ZnO (P63mc) / PBE (remark: without LO-TO splitting) / highest zone-center phonon frequency 521 cm-1